Computed values

Calculations on a surface Ru atom (bonded to 6 Al and 4 Ru, and to I of the adsorbate; 0.1 Å above the adsorbate-free surface's top heavy atom; one of 2 alike) beside reacted HI (split into I (on Ru) and H (on Ru)) on bare RuAl(110) (coverage 1.00 per nm²) with r2SCAN ΔSCF on r2SCAN+rVV10 geometries (remark: its lab check passed, but had no case like this; its calibration, in a metal, may not carry over; other products may be lower) yield a Ru 3d5/2 binding energy (referenced to the Fermi level, calibrated to one measured line) of 278.70 eV.